First-principles data

compound  symmetry  system  method  result
Si5C4Ge  Cm  neutral Cu interstitial, 30-atom cell, from the pure elements  PET-MAD-S 1.6 (machine-learned potential)  E_form 4.09 eV
(001)-oriented tetragonal Zr2Ag surface  #139  t_film = 6.0 Å  DFT-r2SCAN  E_vac − E_F 3.70 eV